TASK run on dangling bond on an In atom bonded to two As and one O, close to the interface of In-terminated InAs(001) with HfO2, 0.2 Å into the InAs from interface 1, its upper cation-terminated (001) face against HfO2 (remark: one site in one model; shallow levels aren't counted) finished: stable charge across the gap of InAs = 1 e